Calculated properties

## H8SiBC4N (P-1, #2)
HSE06 hybrid DFT results
theoretical VBM–CBM gap: 2.06 eV

## CuAu-ordered GaAlN2 (P-4m2), temperature: 300, mass of: Ga, mass: 27.0
Boltzmann equation in r2SCAN, with Ga's mass set to 27 results
relative coherence contribution to the lattice thermal conductivity at room temperature (BTE, r2SCAN, one element's mass changed): 0.00 %
4-phonon to total scattering rate ratio τ_4ph⁻¹/τ_tot⁻¹ for heat-carrying modes with one element's mass rescaled (phonon BTE, r2SCAN, 300 K): 2.0 %
phonon mean free path at 50% cumulative lattice thermal conductivity at room temperature (BTE, r2SCAN, one element's mass changed): 182.4 nm
a-axis lattice thermal conductivity κ_lat at room temperature with mass substitution on one element (r2SCAN, phonon BTE): 239.83 W/(m·K)
b-axis lattice thermal conductivity at room temperature (BTE, r2SCAN) with the atomic mass of one element changed: 239.83 W/(m·K)
lattice thermal conductivity along the c axis at room temperature (BTE, r2SCAN, one element's mass modified): 230.04 W/(m·K)